crystal	symmetry	case	functional	E_vac − E_CBM [eV]	measured
4H-zinc sulfide	-	(11-20) surface plane, slab thickness = 9.6 Å	PBE	3.7	ZnS (phase not stated): electron affinity 3.9 eV (300 K)
Ge2Al2S5	P-3m1	sheet, 1 layer	rev-vdW-DF2	5.5	-